r²SCAN gives the (100) surface of CaAuCuGe2 (space group I-4m2) (10.6 Å film) an average nearest-neighbor distance of 2.604 Å, a slab thickness d between the centres of the outermost atoms of 9.334 Å and a smallest interatomic separation of 2.436 Å.

r2SCAN+D3(BJ) gives Te substituting for P (3-fold site) in Sr3Ag2Zn2P4 (space group P-3m1) (1 in 12) an average DOS within approximately ±0.4 eV of the Fermi level of 0.212 states/eV per atom.

HSE06 gives Fe substituting for Mo (next to 7 Mo, 6 Nb and 1 V) in NbVMo3 (space group C2/c) (1 in 18) an average DOS within approximately ±0.4 eV of the Fermi level of 0.466 states/eV per atom.

PBEsol predicts that VNbO4 (space group Cmm2, orthorhombic) has an average DOS within approximately ±0.2 eV of the Fermi level of 0.525 states/eV per atom, a spin polarization ratio near the Fermi energy of 80.20 % and a maximum local spin moment of 1.266 μ_B.

HISS gives the (11-20) surface of CsRbCd2P2 (space group P-3m1) (11.0 Å film) a calculated bandgap energy of 1.64 eV.

SevenNet-l3i5 (machine-learned potential) predicts that RuPdGeSi (space group Pmn2_1, orthorhombic) has a formation energy per atom of -0.46 eV/atom.

r2SCAN+rVV10 predicts that a (1 0 0) slab of zinc tantalate (ZnTa2O6) (space group Imm2, orthorhombic) (film thickness 11.3 Å) has an ionization potential (IP) of 7.12 eV.

PET-OMat-S (machine-learned potential) gives V substituting for Sn in NiAs-type PtSn (space group P63/mmc) (1 in 16) a substitution energy of 1.62 eV.

PBEsol predicts that Ge_i^0 in ordered Sn0.5Ge1.5C (space group P3m1, trigonal) (supercell of 24 atoms) has an average DOS within approximately ±0.4 eV of the Fermi level of 0.169 states/eV per atom.

r²SCAN predicts that Sc4ZrRh5 (space group P4/mmm, tetragonal) (remark: doubtful) has an average DOS within approximately ±0.2 eV of the Fermi level of 0.455 states/eV per atom.

HSE06 gives the Zr5C4N (0 1 0) surface (space group Immm, orthorhombic) (film thickness 9.3 Å) (remark: doubtful: it includes the strain energy of another functional's geometry) a γ_surf of 1.71 J m-2.

r²SCAN predicts that a neutral Pt-on-Cu antisite (site 1 of 6) in Pt2Cu3 (space group Pm) (30-atom cell, Cu-rich) has a defect formation enthalpy ΔH_f of 0.20 eV.

r²SCAN gives Hf_i^0 in Hf3GaC (space group Cmcm, orthorhombic) (30 atoms per supercell, pure elements as reference) a defect formation enthalpy ΔH_f of 5.82 eV.

mTASK predicts that Li2TlAlSe4 (space group I-4, tetragonal) has a calculated widest gap in the density of states around E_F of 2.487 eV and a calculated energy of the lowest unoccupied state relative to the highest occupied state of 2.487 eV.

r²SCAN predicts that Pt4Au3 (space group R-3m, rhombohedral) has an average DOS within approximately ±0.4 eV of the Fermi level of 0.927 states/eV per atom.

r²SCAN predicts that RbCdInBr6 (space group P312, trigonal) has a CBM effective mass of 0.59 m₀.